Computed values

Q: What does r2SCAN give for Al5NiSc (space group P4/mmm)?
A: The volume-normalized absorption cross section of a small nanosphere in water (400–700 nm) is 11 μm²/μm³ and the volume-normalized absorption cross section of a small nanosphere in water (700–1350 nm) is 5.7 μm²/μm³.

Q: What does HSE06 give for mawbyite (As2Fe2H2O10Pb)?
A: The computed Eg^dir is 3.25 eV and the computed band gap in the presence of spin-orbit coupling is 3.20 eV.

Task: estimate the r²SCAN+U+rVV10 result for KCuMgCl5 (space group C2/c).
Answer: computed Eg^dir 1.21 eV

Q: What does r²SCAN+rVV10 give for Bi2Y5Zn (space group Pnma)?
A: The Y–Zn nearest-neighbor distance is 2.87 Å and the Y–Bi nearest-neighbor distance is 3.17 Å.